DFT results

gaseous MgCp(NHMe) by PBE0-D3(BJ) → dipole moment 0.89 D, HOMO energy -5.38 eV, calculated HOMO-LUMO gap 4.88 eV, zero-point energy 358.9 kJ/mol, standard entropy at 298 K 396 J/(mol K), harmonic wavenumber of the strongest infrared band 804 cm-1
Al substituting for Ga in free-standing monolayer GaTe by dielectric-dependent range-separated hybrid r²SCAN (remark: the defect holds the carrier little better than the perfect sheet does; such values missed their lab check) → transition level above valence band (+1/0) 0.06 eV, transition level below conduction band (+1/0) 2.78 eV, transition level relative to the vacuum level (+1/0) -6.03 eV
gas-phase reaction HfCp2(NEt2)2 → HfCp2(NEt2) + NEt2 by PBE0-D3(BJ) → Hf-N distance to the leaving ligand in the reactant 2.085 Å, total Wiberg-Mayer bond order to the leaving ligand 0.92, relaxed force constant of the bond that breaks 241 N/m, Bader charge on the leaving ligand in the reactant -0.60 e, electronic dissociation energy to unrelaxed fragments 370 kJ/mol
gaseous InH(NH2)⁺, singlet, cation of: amidohydridoindium by ωB97X-D3(BJ) (remark: a structure keeps a stray imaginary mode) → In-H distance (center to ligand) 1.639 Å, In-N distance 1.916 Å, H-In-N angle 179 degrees
reaction NiCp2* + H* → Ni(Cp)* + CpH* on Ni-terminated δ-Ni2Si(100) (axes b < a < c) by RPBE//rev-vdW-DF2 (remark: this method puts whole depositions too far uphill) → reaction energy (each species adsorbed separately) -2.06 eV
gas-phase reaction WEt6 → WEt5 + Et by a collision-limit estimate on PBE0-D3(BJ) (remark: not checked against measurements; at the collision or kT/h limit) → log10 of an upper bound on the high-pressure rate constant in s⁻¹ (400 °C) 13.1
α-germanium telluride (space group R3m), Ga substituting for Ge (Ga_Ge) by HSE → distance from the Ga atom to its nearest neighbour, Te (charge -1) 2.95 Å, displacement of the Ga atom from the lattice site (charge -1) 0.09 Å
single Rh adatom at an Ta-substituted A-type step of Rh(111), with every second edge atom replaced by Ta by GGA-PBEsol (remark: the added element's arrangement is assumed) → energy at the step's foot relative to the terrace -1.598 eV
copper (space group Fm-3m), freestanding 0.62-nm-thick (111)-oriented thin film, 3 atomic planes, ordered array of 9 Cl adatoms per nm² on the upper surface by RPBE on rescaled r²SCAN geometries (remark: not checked against measurements; the adsorbed atoms are so close that they probably repel and overlap) → adsorption energy per Cl atom (against ½ Cl2, negative if bound, without zero-point energy) -0.56 eV
a-InGaZnO (In:Ga:Zn = 3:1:2), Ga atom (bonded to 5 O; 3.80 Å from the defect) at an O vacancy (charge 0; the missing O was bonded to 1 In, 1 Ga and 2 Zn; nearest metals In at 1.4 Å, Zn at 1.8 Å, Zn at 2.6 Å, Ga at 3.0 Å and Ga at 3.6 Å) by HSE06 on r²SCAN geometries (remark: such values missed their lab check; a learned potential made the glass) → quadrupole coupling C_Q of ⁷¹Ga 13.7 MHz
low-density amorphous structure of InGaZnO4 at 5.53 grams per cubic centimetre, Ga atom (bonded to 5 O; 3.36 Å from the defect) at interstitial H (charge -1; as H on metal; nearest metals Zn at 1.6 Å, Zn at 2.0 Å, Zn at 2.6 Å, Ga at 3.1 Å and Ga at 3.2 Å) by HSE06 on r²SCAN geometries (remark: such values missed their lab check; a learned potential made the glass; usually not the lowest form at this charge) → quadrupole coupling C_Q of ⁷¹Ga 21.7 MHz
alpha-alumina, Fe at an interstitial site (Fe_i), charge 0, spin 1, about S6 symmetry, nucleus: Al with 6 O at 1.84 to 1.98 Å, 3.68 Å from the atom with the most spin, mean of 6 alike by DD-PBE0 on HSE06 geometries (remark: the isotropic part lacks core polarization) → isotropic ²⁷Al hyperfine coupling a 1.38 MHz, axial ²⁷Al hyperfine coupling b (A∥ = a + 2b) 0.44 MHz
electron-impact ion-pair formation from gas-phase W(CO)2(NO) yielding W(CO)2⁺ and NO⁻ by PBE0-D3(BJ)//ωB97X-D3(BJ) (remark: not checked against measurements; a ground state's spin is unsure) → thermochemical threshold energy at 0 K 10.52 eV
CF3OCHF2⁺ → CF3OCF2⁺ + H (gas phase), parent molecule: difluoromethyl trifluoromethyl ether by ωB97M-V//ωB97X-D3(BJ) (remark: not checked against measurements; the ion is at best metastable) → dissociation energy at 0 K -0.10 eV
HfNiP (space group Pnma), geometry optimized at the r²SCAN level, axis convention b < a < c by r²SCAN + Boltzmann transport with a constant mean free path (remark: this method missed its lab check; the bands' parts of the mean Hall coefficient nearly cancel, so unequal scattering could change even its sign) → apparent carrier density from the size of the mean Hall coefficient at 295 K 3.50 ×10²² cm⁻³, Hall mobility at 295 K per nm of mean free path 0.864 cm²/(V s)
ZrO2, tetragonal, S.G. P42/nmc, 3.12% of cation sites occupied by Si, stress-free, Zr31SiO64 SQS supercell, one configuration by LDA (remark: not checked against measurements) → shortest edge of the pseudocubic cell 5.031 Å, middle edge of the pseudocubic cell 5.031 Å, longest edge of the pseudocubic cell 5.078 Å
hydroxyl-terminated monoclinic HfO2(-111) with 2.3 terminal and 2.3 bridged OH per nm², band of the bend of OH bonded to two Hf (the lower in wavenumber of 2 such; one mode per cell) at the reacting site before the step O-H* + SiMe3Cl → O-SiMe3* + HCl, supercell cross-section 1.3 nm² by rev-vdW-DF2 (remark: not checked against measurements) → infrared intensity (per cell, field normal to the surface) 29 km/mol
the gas-phase reaction MoCl4 + H2 → MoHCl3 + HCl by ωB97M-V//PBE0-D3(BJ) (remark: not checked against measurements) → reaction enthalpy at 298 K 87.8 kJ/mol, Gibbs energy of reaction at 298 K and 1 bar 76 kJ/mol, Gibbs energy of reaction at 500 K and 1 bar 68 kJ/mol, Gibbs energy of reaction at 700 K and 1 bar 60 kJ/mol
zincblende gallium arsenide, O substituting for As (O_As), charge +1, atom: Ga with 1 O at 2.02 Å and 3 As at 2.45 to 2.51 Å, 2.0 Å from the defect by r²SCAN ΔSCF (remark: such values missed their lab check, which had only other elements; one k-point can split like atoms by about 0.3 eV) → core-level Ga 2p binding-energy shift (relative to the perfect crystal) 0.62 eV, initial-state part of the Ga 2p shift (relative to the perfect crystal) 0.44 eV, final-state (screening) part of the Ga 2p shift (relative to the perfect crystal) 0.18 eV
tungsten (space group Im-3m), substitutional I (I_W) by PBEsol + defect scattering theory (remark: spin-orbit coupling would change it) → residual resistivity in the dilute limit 8.49 μΩ cm per at.%
NaTl-type LiZn by TASK (remark: not checked against measurements) → product ρλ of resistivity and mean free path (constant mean free path) 8.52 ×10⁻¹⁶ Ω m²
Cu adatom on free-standing phosphorene by HSE (remark: such sites, shapes and spins missed their lab check) → height of the Cu atom above the sheet's outer atomic plane (charge 0) 1.15 Å, Bader charge of the Cu atom (charge 0) 0.32 e, net spin moment (charge -1) 0.0 μB, distance from the Cu atom to its nearest neighbour, P (charge -1) 2.24 Å, Bader charge of the Cu atom (charge -1) 0.27 e
the gas-phase reaction Ta(NtBu)(OtBu)3 → Ta(NtBu)(OtBu)2 + OtBu by a collision-limit estimate on ωB97M(2)//PBE0-D3(BJ) (remark: not checked against measurements) → log10 of an upper bound on the high-pressure rate constant in s⁻¹ (200 °C) -32.5, log10 of an upper bound on the high-pressure rate constant in s⁻¹ (300 °C) -23.0, log10 of an upper bound on the high-pressure rate constant in s⁻¹ (400 °C) -16.3
amorphous indium zinc oxide with an atomic In:Zn ratio of 2:1, Zn atom (bonded to 4 O; 3.20 Å from the defect) at interstitial H (charge +1; as a hydroxyl; nearest metals Zn at 2.4 Å, In at 2.7 Å, In at 2.7 Å, Zn at 2.8 Å and In at 2.9 Å) by LAK on r²SCAN geometries (remark: such values missed their lab check; a learned potential made the glass; includes a lasting rearrangement of the glass) → quadrupole coupling C_Q of ⁶⁷Zn 25.2 MHz